Simulation summary

Calculations on an O atom (bonded to 1 In, 1 Ga and 1 Zn; 3.88 Å from the defect) at an O vacancy holding one H (charge +1; as H on metal; the missing O was bonded to 2 In, 1 Ga and 1 Zn; nearest metals In at 2.0 Å, Zn at 2.1 Å, Ga at 2.2 Å, In at 2.8 Å and Zn at 3.2 Å) in amorphous InGaZnO4 with r2SCAN meta-GGA (remark: such values missed their lab check; a learned potential made the glass) yield a ¹⁷O quadrupolar coupling constant C_Q of 5.49 MHz and a quadrupole asymmetry parameter η of 0.64.